DFT results

Task: estimate the HSE06 + one-dimensional multiphonon theory result for a Si-on-C antisite defect neighboring the O interstitial (Si_C–O_i) in 4H-SiC (hexagonal C site, spin moment 1 μB in charge state -1 and 0 μB in charge state -2) (remark: one charge is never the lowest (negative U); such values missed their lab check badly, and real capture can be far faster).
Answer: direct multiphonon capture cross-section at 300 K (electron capture at charge -1) 2.4e-16 cm², direct multiphonon capture cross-section at 150 K (electron capture at charge -1) 7.4e-17 cm², direct multiphonon capture cross-section at 450 K (electron capture at charge -1) 3.8e-16 cm², direct multiphonon capture coefficient at 300 K (electron capture at charge -1) 4.8e-09 cm³/s and activation energy of the capture cross-section near 300 K (electron capture at charge -1) 0.03 eV

Task: estimate the r²SCAN + one-dimensional multiphonon theory with HSE06 coupling result for W at the Hf position (W_Hf) in polar orthorhombic HfO2 (space group Pca21) (spin-polarized, total moment 0 μB at charge state +2 and 1 μB at charge state +1) (remark: other routes probably dominate; such values missed their lab check badly, and real capture can be far faster).
Answer: direct multiphonon capture cross-section at 300 K (electron capture at charge +2) 1.9e-21 cm² and direct multiphonon capture cross-section at 300 K (hole capture at charge +1) 1.4e-23 cm²

Task: estimate the r²SCAN + one-dimensional multiphonon theory with HSE06 coupling result for Mg on Al's site next to a vacancy of Al in wurtzite AlN (space group P63mc) (net spin 2 μB at charge 0 and 3 μB at charge -1) (remark: the spin is unsure; may be a broken-symmetry spin state; other routes probably dominate; such values missed their lab check badly, and real capture can be far faster).
Answer: direct multiphonon capture cross-section at 300 K (hole capture at charge -1) 5.2e-15 cm²